Computed values

Formula	Case	Theory	Remark	Result
adsorbate-free Ta (110) facet	surface Ta atom (bonded to H and 10 Ta, and to Ru of the adsorbate; 0.1 Å above the adsorbate-free surface's top heavy atom) beside reacted Ru(EtCp)2 (split into C14H17Ru (on Ta) and H (on Ta)), surface concentration Γ = 0.81 nm⁻²	RPBE ΔSCF on r2SCAN+rVV10 geometries	its lab check passed, but had no case like this; other products may be lower	Ta 4f7/2 binding energy (referenced to the Fermi level, calibrated to one measured line) 22.11 eV; XPS chemical shift of Ta 4f7/2 from the substrate component 0.54 eV
Ta2O5 (amorphous, 4.7 surface OH per nm²)	surface Ta atom (bonded to 5 O, and to Cl of the adsorbate; 1.9 Å below the adsorbate-free surface's top heavy atom) beside reacted HCl (split into Cl (on Ta) and H (on O)), surface concentration Γ = 0.79 nm⁻²	r2SCAN ΔSCF on r2SCAN+rVV10 geometries	its lab check passed, but had no case like this; one small patch, and a learned potential made the glass; the surface is metastable, as it has a lower form; its calibration, in a metal, may not carry over; other products may be lower; less sure for a transition metal in a compound	Ta 4f7/2 binding energy (referenced to the vacuum level of the adsorbate-free surface, calibrated to one measured line) 31.12 eV